formula & space group & case & functional & remark & result & measured \\
\hline
Mg2Fe2Ti2VO4(PO4)5 & P1 & (2-11) surface & r2SCAN+U & - & surface energy σ 0.7 J/m2 & - \\
cadmium manganese telluride (Cd$_4$MnTe$_5$) & I$\bar{4}$ & neutral vacancy on the Te sublattice (V$_\text{Te}$), Te-rich conditions & r2SCAN+rVV10 & - & formation energy E$_f$ 2.7 eV & - \\
iron gallium silicide (Fe$_5$Ga$_2$Si) & I4/mmm & (112) surface plane & r²SCAN & - & workfunction 4.3 eV & - \\
intermetallic LaCu$_2$Bi$_2$ & P4/nmm & spin-paired calculation & r2SCAN+rVV10 & - & volume per atom 23 Å^3/atom & - \\
Ge2As2Te5 & P-3m1 & - & r2SCAN+rVV10 & - & net magnetization 0.0 μB/atom & - \\
KGe$_2$V$_3$O$_9$(0001) & P6$_3$/mmc & - & r2SCAN+U & - & H adsorption energy at an anion site -1.28 eV & - \\
A15 Cr$_3$Ge & - & - & GGA-PBEsol & - & B$_0$ 253 GPa & - \\
antiperovskite manganese copper nitride(100) & Pm$\bar{3}$m & - & r²SCAN & - & r2SCAN-calculated hydrogen adsorption energy ΔE_H -0.34 eV; r2SCAN-calculated nitrogen adsorption energy ΔE_N -0.78 eV; r²SCAN adsorption energy difference ΔE_H* − ΔE_N* 0.44 eV & - \\
Mg6SeS5 & C2/m & neutral Mg vacancy & r²SCAN & - & total magnetic moment change ΔM upon vacancy formation 0.00 Bohr magnetons & - \\
Ba7Ca(O2)8 & Cm & (100) surface & r²SCAN & - & surface energy σ 0.3 J/m2 & - \\
La$_3$Ni$_4$P$_4$O$_2$(001) & I4/mmm & spin-paired calculation & r²SCAN & perhaps lowered by a distortion & surface energy σ 1.3 J/m2 & - \\
intermetallic Sc$_5$Pt$_6$Cd & Immm & - & r²SCAN & - & modulus of elasticity in shear 36 GPa; E 100 GPa & - \\
MnIn$_8$(PF$_6$)$_7$F$_6$ & P1 & - & r²SCAN & the magnetic order is undecided & max. atomic moment 2.37 Bohr magnetons; magnetic polarization J 0.02 T; energy of the lowest non-ferromagnetic order relative to the ferromagnetic state 0.0 meV per magnetic atom & - \\
scandium zirconium nitride (Sc$_2$ZrN$_3$) & Immm & interstitial B (B$_\text{i}$) & r²SCAN & - & difference in total cell magnetic moment (with minus without one interstitial B atom) 0.00 Bohr magnetons & - \\
wurtzite silicon carbide & - & Si-site Sb (Sb$_\text{Si}$) & a hydrogen-like model (on r2SCAN's band mass) & a hydrogen-like estimate & E$_C$ − E$_D$ (HSE06) 0.05 eV; deepest defect level from the nearest band edge (HSE06) 0.05 eV & - \\
barium palladium antimonide (BaPd$_3$Sb) & Imma & - & r2SCAN+rVV10 & - & volume per atom 24 Å^3/atom & - \\
tristrontium aluminate(11$\bar{2}$0) & R$\bar{3}$m & - & HSE06, as a correction to r2SCAN+rVV10 & a learned potential puts a cut that couldn't be used 1.03 J/m² lower; the crystal distorts in a learned potential & ionization energy (HSE06) 4.79 eV; HSE06 electron affinity of the most stable surface -0.15 eV & - \\
Ba4Mn3O10 & Cmce & - & HSE06 (on a learned potential's structures, which DFT didn't relax again where its forces were small, with any size correction from that potential's own relaxations, and in HSE06's lattice) & - & O vacancy migration barrier for 3D diffusion (HSE06) 2.54 eV & - \\
rock-salt MgS & Fm-3m & - & r2SCANh & - & theoretical E$_g$^dir 5.24 eV; theoretical density 2.67 g/cm^3; decomposition energy (negative if stable) -853 meV atom⁻¹ & density = 2.68 g/cm³ (pycnometry) \\
intermetallic Cu$_7$Al$_3$ & C2/m & - & r²SCAN & - & B$_0$ 148 GPa & - \\
intermetallic Cu$_2$HfGa & Fm$\bar{3}$m & - & r2SCAN+rVV10 & - & modulus of elasticity in shear 47 GPa; E 129 GPa & - \\
silver palladium gallium oxide (Ag$_8$PdGa$_7$O$_{16}$) & C2/m & - & r²SCAN & - & modulus of elasticity in shear 45 GPa; E 123 GPa & - \\
SrAu2F8 & I422 & - & r²SCAN & - & mean linear thermal expansion coefficient at 300 K within the full quasi-harmonic approximation (r2SCAN) 22.7 ppm/°C; fraction of the positive contribution to thermal expansion canceled by modes with negative Grüneisen parameters at 300 K (r2SCAN) 1 % & - \\
sodium copper thorium selenide (Na$_2$Cu$_2$ThSe$_4$) & C2/m & - & HSE & - & theoretical band-gap energy 1.5 eV & - \\